Calculated properties

Q: What does PBEsol give for Sn substituting for Sc in Sc6MoO12 in R-3 (1 in 18)?
A: The calculated width of the largest electronic gap close to E_F is 2.334 eV and the calculated E_LUMO − E_HOMO is 0.039 eV.